DFT results

When the Li(Cu) defect in CuAl intermetallic [P-6m2] (1-in-18 replacement) is calculated with DFT-r2SCAN, the lattice constant a is 2.751 Å, the lattice constant c is 4.061 Å, the mean distance from the doped site to its 12 nearest neighbours is 2.681 Å and the change in volume per atom is 0.438 %.